At the LDA on r²SCAN+rVV10 geometries level, a free-standing (001) film of 2 cation layers cut from non-polar orthorhombic (Pbcn) Hf0.5Zr0.5O2 (indexed on a 5.0 × 5.7 × 5.2 Å cell, Hf and Zr in alternate planes, bare) (remark: not checked against measurements) shows a ΔE_bulk of the parent phase relative to the m-phase (P21/c) of 194.3 meV per cation.
At the r²SCAN+rVV10 level, an isolated slab with 6 metal-atom layers built from bulk P42/nmc ZrO2 in the (100) orientation (clean slab, indexed to a 3.6 × 3.6 × 5.2 Å bulk cell) (remark: not checked against measurements) shows a ΔE_bulk of the parent phase relative to the m-phase (P21/c) of 60.9 meV per cation.
At the LDA on r²SCAN+rVV10 geometries level, a free-standing cubic (P-43m) HfO2(111) slab with 5 cation layers (with 1 adsorbed HF per face in a 44 Å² surface unit cell) (remark: not checked against measurements) shows a ΔE_bulk of the parent phase relative to the m-phase (P21/c) of 127.7 meV per cation.